First-principles data

B2 MnZn (space group Pm-3m) | PW91 | magnetic moment: 0.0 μB/atom